DFT results

the aqueous equilibrium [CeF3(H2O)5]⁺ + F⁻ ⇌ [CeF4(H2O)4] + H2O by PBE0-D3(BJ)/SMD//B3LYP-D4 with no outer waters (remark: the same calculation in ωB97M-V/SMD missed its lab check; the method's mean absolute error on like measurements is 8.8 log units) => lg K for complex formation at 25 °C 18.3
aqueous equilibrium [Ce(H2O)9]⁴⁺ + HPO4²⁻ ⇌ [Ce(H2PO4)(OH)(H2O)6]²⁺ + 2 H2O, ligand, in any protonation state: phosphate by ωB97M-V/C-PCM//B3LYP-D4 with no outer waters (remark: the same calculation in ωB97M-V/SMD missed its lab check) => lg K for complex formation at 25 °C 49.5
SO4²⁻ binding to [In(H2O)6]³⁺ in water to give [In(SO4)(H2O)5]⁺ with release of H2O, ligand, in any protonation state: sulfate by r2SCAN-D4/SMD//B3LYP-D4 with no outer waters (remark: the same calculation in ωB97M-V/SMD missed its lab check; the method's mean absolute error on like measurements is 8.8 log units) => lg K for complex formation at 25 °C 17.2
aqueous-phase reaction of [Cu(H2O)4]⁺ with C2F3O2⁻ giving [Cu(C2F3O2)(H2O)3] + H2O, ligand, in any protonation state: trifluoroacetate by ωB97M-V/SMD//B3LYP-D4 with no outer waters (remark: this method missed its lab check; the method's mean absolute error on like measurements is 8.1 log units) => lg K for complex formation at 25 °C 0.9, standard free energy of reaction (ΔG°_r, 25 °C) -5.3 kJ/mol
[Cu(H2O)6]²⁺ + CHN4⁻ = [Cu(CHN4)(H2O)4]⁺ + 2 H2O (aqueous), ligand, in any protonation state: tetrazolate by PBE0-D3(BJ)/SMD//B3LYP-D4 with no outer waters (remark: the same calculation in ωB97M-V/SMD missed its lab check; the method's mean absolute error on like measurements is 8.8 log units) => lg K for complex formation at 25 °C 10.7
uptake of dissolved NH3 by the aqueous [Au(H2O)2]⁺ cation to form [Au(NH3)(H2O)]⁺ with loss of one H2O by r2SCAN-D4/SMD//B3LYP-D4 with no outer waters (remark: the same calculation in ωB97M-V/SMD missed its lab check; the method's mean absolute error on like measurements is 8.8 log units) => lg K for complex formation at 25 °C 16.5
C4H4O4²⁻ binding to [Al(H2O)6]³⁺ in water to give [Al(C4H4O4)(H2O)5]⁺ with release of H2O, ligand, in any protonation state: succinate by PBE0-D3(BJ)/SMD//B3LYP-D4 with 12 explicit outer waters (remark: the same calculation in ωB97M-V/SMD missed its lab check; the method's mean absolute error on like measurements is 2.2 log units) => lg K for complex formation at 25 °C 6.8
the aqueous equilibrium [Cu(H2O)6]²⁺ + C7H4O3²⁻ ⇌ [Cu(C7H4O3)(H2O)4] + 2 H2O, ligand, in any protonation state: salicylate by PBE0-D3(BJ)/SMD//B3LYP-D4 with no outer waters (remark: the same calculation in ωB97M-V/SMD missed its lab check; the method's mean absolute error on like measurements is 8.8 log units) => lg K for complex formation at 25 °C 26.6
ligand substitution [Zn(H2O)6]²⁺ + NCS⁻ ⇄ [Zn(NCS)(H2O)5]⁺ + H2O in aqueous medium, ligand, in any protonation state: thiocyanate by DLPNO-CCSD(T)/CBS//B3LYP-D4 plus ωB97M-V/SMD solvation with no outer waters (remark: the same calculation in ωB97M-V/SMD missed its lab check; the method's mean absolute error on like measurements is 9.5 log units) => lg K for complex formation at 25 °C 4.8
[Ru(H2O)6]³⁺ + CH3S⁻ ⇌ [Ru(CH3S)(H2O)5]²⁺ + H2O in water, ligand, in any protonation state: methanethiolate by ωB97M-V/SMD//B3LYP-D4 with no outer waters (remark: this method missed its lab check; the method's mean absolute error on like measurements is 8.1 log units) => lg K for complex formation at 25 °C 35.0, standard free energy of reaction (ΔG°_r, 25 °C) -200.0 kJ/mol
the aqueous equilibrium [Cu(H2O)6]²⁺ + H2PO4⁻ ⇌ [Cu(H2PO4)(H2O)4]⁺ + 2 H2O, ligand, in any protonation state: phosphate by r2SCAN-D4/SMD//B3LYP-D4 with 12 explicit outer waters (remark: the same calculation in ωB97M-V/SMD missed its lab check; the method's mean absolute error on like measurements is 1.9 log units) => lg K for complex formation at 25 °C 0.6
[Zn(H2O)6]²⁺ + C7H5N2⁻ = [Zn(C7H6N2)(OH)(H2O)2]⁺ + 3 H2O (aqueous), ligand, in any protonation state: benzimidazole by LC-ωPBE-D3(BJ)/SMD//B3LYP-D4 with no outer waters (remark: the same calculation in ωB97M-V/SMD missed its lab check; the method's mean absolute error on like measurements is 8.8 log units) => lg K for complex formation at 25 °C 16.4
aqueous equilibrium [Fe(C2O4)2(H2O)2]⁻ + C2O4²⁻ ⇌ [Fe(C2O4)3]³⁻ + 2 H2O, ligand, in any protonation state: oxalate by ωB97M-V/SMD//B3LYP-D4 with 12 explicit outer waters (remark: this method missed its lab check; the method's mean absolute error on like measurements is 1.8 log units) => lg K for complex formation at 25 °C 4.7, standard free energy of reaction (ΔG°_r, 25 °C) -26.9 kJ/mol
complexation reaction [BiCl3(H2O)3] + Cl⁻ ⇌ [BiCl4(H2O)2]⁻ + H2O in aqueous solution by r2SCAN-D4/SMD//B3LYP-D4 with no outer waters (remark: the same calculation in ωB97M-V/SMD missed its lab check; the method's mean absolute error on like measurements is 8.8 log units) => lg K for complex formation at 25 °C 8.0
reaction [Sc(H2O)7]³⁺ + C4H4O6²⁻ ⇌ [Sc(C4H4O6)(H2O)4]⁺ + 3 H2O in aqueous solution, ligand, in any protonation state: L-tartrate by ωB97M-V/SMD//B3LYP-D4 with 12 explicit outer waters (remark: this method missed its lab check; the method's mean absolute error on like measurements is 1.8 log units) => lg K for complex formation at 25 °C 7.3, standard free energy of reaction (ΔG°_r, 25 °C) -41.6 kJ/mol
reaction [Ag(H2O)5]⁺ + C5H7O2⁻ ⇌ [Ag(C5H7O2)(H2O)] + 4 H2O in aqueous solution, ligand, in any protonation state: acetylacetonate by r2SCAN-D4/SMD//B3LYP-D4 with no outer waters (remark: the same calculation in ωB97M-V/SMD missed its lab check; the method's mean absolute error on like measurements is 8.8 log units; a structure keeps a stray imaginary mode) => lg K for complex formation at 25 °C 9.4
[Cu(H2O)6]²⁺(aq) + NH2OH(aq) ⇌ [Cu(NH2OH)(H2O)5]²⁺(aq) + H2O, ligand, in any protonation state: hydroxylamine by PBE0-D3(BJ)/SMD//B3LYP-D4 with 12 explicit outer waters (remark: the same calculation in ωB97M-V/SMD missed its lab check; the method's mean absolute error on like measurements is 2.2 log units) => lg K for complex formation at 25 °C 6.2
the aqueous equilibrium [Cu(H2O)4]⁺ + C6H4NO2⁻ ⇌ [Cu(C6H4NO2)(H2O)] + 3 H2O, ligand, in any protonation state: picolinate by r2SCAN-D4/SMD//B3LYP-D4 with 12 explicit outer waters (remark: the same calculation in ωB97M-V/SMD missed its lab check; the method's mean absolute error on like measurements is 1.9 log units) => lg K for complex formation at 25 °C 8.0
aqueous complexation equilibrium Cu(H2O)4⁺ + C2H3N3 = Cu(C2H3N3)(H2O)2⁺ + 2 H2O, ligand, in any protonation state: 1,2,4-triazole by PBE0-D3(BJ)/SMD//B3LYP-D4 with 12 explicit outer waters (remark: the same calculation in ωB97M-V/SMD missed its lab check; the method's mean absolute error on like measurements is 2.2 log units; a structure keeps a stray imaginary mode) => lg K for complex formation at 25 °C 4.1
reaction [GaF4(H2O)2]⁻ + F⁻ ⇌ [GaF5(H2O)]²⁻ + H2O in aqueous solution by ωB97M-V/SMD//B3LYP-D4 with 12 explicit outer waters (remark: this method missed its lab check; the method's mean absolute error on like measurements is 1.8 log units) => lg K for complex formation at 25 °C -2.1, standard free energy of reaction (ΔG°_r, 25 °C) 11.9 kJ/mol
displacement of 2 H2O from aqueous [Ga(H2O)6]³⁺ by one C3H5O3⁻ anion to form [Ga(C3H5O3)(H2O)4]²⁺, ligand, in any protonation state: L-lactate by r2SCAN-D4/SMD//B3LYP-D4 with 12 explicit outer waters (remark: the same calculation in ωB97M-V/SMD missed its lab check; the method's mean absolute error on like measurements is 1.9 log units) => lg K for complex formation at 25 °C 7.2
ligand substitution [Mg(H2O)6]²⁺ + HO2⁻ ⇄ [Mg(HO2)(H2O)5]⁺ + H2O in aqueous medium, ligand, in any protonation state: peroxide by r2SCAN-D4/SMD//B3LYP-D4 with 12 explicit outer waters (remark: the same calculation in ωB97M-V/SMD missed its lab check; the method's mean absolute error on like measurements is 1.9 log units) => lg K for complex formation at 25 °C 2.7
the aqueous equilibrium [Al(H2O)6]³⁺ + C2F3O2⁻ ⇌ [Al(C2F3O2)(H2O)5]²⁺ + H2O, ligand, in any protonation state: trifluoroacetate by ωB97M-V/C-PCM//B3LYP-D4 with no outer waters (remark: the same calculation in ωB97M-V/SMD missed its lab check) => lg K for complex formation at 25 °C 12.1
[Hg(NH3)2(H2O)3]²⁺(aq) + NH3(aq) ⇌ [Hg(NH3)3(H2O)2]²⁺(aq) + H2O by PBE0-D3(BJ)/SMD//B3LYP-D4 with no outer waters (remark: the same calculation in ωB97M-V/SMD missed its lab check; the method's mean absolute error on like measurements is 8.8 log units) => lg K for complex formation at 25 °C 2.9